Calculations on AlB4N4As (Cm) with GFN1-xTB (tight binding) yield a K0 of 43 GPa.

Calculations on Li2HCl (R-3m) with DFT (PBEsol) yield a cell length a of 3.328 Å, a lattice parameter c of 15.94 Å, a D_calc of 1.641 g/cc, a mean NN distance of 2.292 Å, a smallest first-neighbour distance of hydrogen of 2.243 Å and a distance from H to its farthest first-shell neighbor of 2.243 Å.

With DFT (LDA), we obtain for trigonal mercury zinc sulfide (HgZnS2) (P3m1, #156) (remark: without LO-TO splitting) a highest phonon wavenumber at q = 0 (without LO–TO splitting) of 338 cm^-1.

Calculations on rhombohedral intermetallic Ta2WCo9 (R3m, #160) with PET-OMat-S (machine-learned potential) yield a Voigt–Reuss–Hill shear modulus of 121.4 GPa, a VRH Young's modulus of 310.0 GPa, a c11 of 410.6 GPa, a c12 of 163.7 GPa, a c13 of 126.8 GPa and a c33 of 431.4 GPa.

With DFT (PBEsol), we obtain for tetragonal lead zirconium titanium oxide (Pb3ZrTi2O9) (P4mm, #99) (-3% equibiaxial strain in (001)) a volume of 13.4 Å3/atom.

With SevenNet-l3i5 (machine-learned potential), we obtain for GaAl2Sb2As (Cm) a ΔHf of -0.23 eV/atom.

With DFT (PBEsol), we obtain for Fe3Co5 (Amm2) (-2.4% biaxial strain in the (001) plane) a volume of 10.5 Å3/atom.

Calculations on hexagonal ReSeTe (P63mc, #186) with PBE+D3(BJ) yield an electronic density of states near the Fermi level (within about 0.2 eV) of 0.815 states/eV per atom, a Voigt–Reuss–Hill shear modulus of 30.93 GPa, a VRH Young's modulus of 75.81 GPa, a c11 of 100.2 GPa, a c12 of 10.88 GPa and a c13 of 31.49 GPa.

Calculations on orthorhombic niobium tungsten telluride (NbWTe4) (Pmn21, #31) (+1.2% equibiaxial strain in (100)) with PBE+D3(BJ) yield a distance from Nb to its farthest first-shell neighbor of 2.929 Å and an ε⊥ (normal to the (100) plane) of -0.629 %.

Calculations on orthorhombic HfGe2NbO8 (Pmm2, #25) with MACE-MPA-0 (machine-learned potential) (remark: doubtful: it includes the strain energy of another functional's geometry) yield a ΔHf of -2.31 eV/atom.

With HSEsol, we obtain for InGaTe2 (I222) (+2% biaxial strain in the (100) plane) a calculated energy gap of 0.48 eV.

With SCAN, we obtain for monoclinic Sn2Si2SO7 (Cm, #8) a calculated energy gap of 1.58 eV.

Calculations on rhombohedral titanium nitride (Ti2N) (R-3m, #166) with DFT (PBE) yield a lowest Γ-point phonon frequency excluding acoustic modes (imaginary reported as negative) of 222.2 cm^-1.

With PET-OMAD-S (machine-learned potential), we obtain for orthorhombic InBPAs (Pmm2, #25) (remark: without LO-TO splitting) a highest phonon wavenumber at q = 0 (without LO–TO splitting) of 632 cm^-1.

Calculations on monoclinic GeSiO4 (P21, #4) (shear strain of +0.75% between the [001] and [010] directions) with DFT (PBE) yield a mean NN distance of 1.673 Å, a smallest first-neighbour distance of germanium of 1.754 Å and a distance from Ge to its farthest first-shell neighbor of 1.769 Å.

Calculations on monoclinic sodium tantalum niobium oxide (Na2TaNbO6) (Pm, #6) with DFT (PBEsol) yield a D_calc of 5.601 g/cc, a mean NN distance of 2.047 Å, a cell length a of 3.971 Å, a lattice constant b of 3.931 Å, a lattice parameter c of 7.898 Å and a β angle of the conventional unit cell of 90.25 °.